Calculated properties

According to PBE0-D3(BJ)//ωB97X-D3(BJ), gaseous NbI2⁻ (quintet, anion of: niobium diiodide) (remark: the singlet is spin-contaminated, so the true gap may differ much) has an E(singlet) − E(quintet) of 0.88 eV.

According to PBE0-D3(BJ)//ωB97X-D3(BJ), gaseous RuOCl⁻ (quintet, anion of: chlorooxoruthenium) (remark: the singlet is spin-contaminated, so the true gap may differ much) has an E(singlet) − E(quintet) of 0.50 eV.

According to B2GP-PLYP-D3(BJ)//ωB97X-D3(BJ), gaseous IrCl2⁺ (quintet, cation of: iridium dichloride) (remark: the singlet is spin-contaminated, so the true gap may differ much) has an E(singlet) − E(quintet) of 0.41 eV.

At the PBE0-D3(BJ)//ωB97X-D3(BJ) level, gaseous MoMeF2⁻ (quintet, anion of: difluoro(methyl)molybdenum) (remark: the singlet is spin-contaminated, so the true gap may differ much) shows an E(singlet) − E(quintet) of 0.65 eV.

According to ωB97M-V//ωB97X-D3(BJ), gaseous Ru(NH3) (name: ammineruthenium) (remark: the singlet is spin-contaminated, so the true gap may differ much; a ground state's spin is unsure) has an E(singlet) − E(quintet) of 0.26 eV.

According to PBE0-D3(BJ)//ωB97X-D3(BJ), gaseous Ru(Me-amd)⁻ (quintet, anion of: (N,N'-dimethylacetamidinato)ruthenium) (remark: the singlet is spin-contaminated, so the true gap may differ much) has an E(singlet) − E(quintet) of 0.37 eV.

According to B2GP-PLYP-D3(BJ)//ωB97X-D3(BJ), gaseous MoCl2(PMe3)2 (name: dichlorobis(trimethylphosphine)molybdenum) (remark: the singlet is spin-contaminated, so the true gap may differ much; a ground state's spin is unsure) has an E(singlet) − E(quintet) of 0.18 eV.

At the PBE0-D3(BJ)//ωB97X-D3(BJ) level, gaseous MoBr2(CO) (name: dibromo(carbonyl)molybdenum) (remark: the singlet is spin-contaminated, so the true gap may differ much) shows an E(singlet) − E(quintet) of 0.36 eV.

At the PBE0-D3(BJ)//ωB97X-D3(BJ) level, gaseous Mo(CO)(N2) (name: carbonyl(dinitrogen)molybdenum) (remark: the singlet is spin-contaminated, so the true gap may differ much; a ground state's spin is unsure) shows an E(singlet) − E(quintet) of 0.44 eV.

At the r2SCAN-D4//ωB97X-D3(BJ) level, gaseous WH2F⁻ (quintet, anion of: fluorodihydridotungsten) (remark: the singlet is spin-contaminated, so the true gap may differ much) shows an E(singlet) − E(quintet) of 0.52 eV.

According to r2SCAN-D4//ωB97X-D3(BJ), gaseous RuF2(OH)⁻ (quintet, anion of: difluoro(hydroxo)ruthenium) (remark: the singlet is spin-contaminated, so the true gap may differ much; a ground state's spin is unsure) has an E(singlet) − E(quintet) of 0.56 eV.

According to B2GP-PLYP-D3(BJ)//ωB97X-D3(BJ), gaseous Mo(iPrCp)H2⁻ (quintet, anion of: dihydrido(isopropylcyclopentadienyl)molybdenum) (remark: the singlet is spin-contaminated, so the true gap may differ much; a ground state's spin is unsure) has an E(singlet) − E(quintet) of 0.18 eV.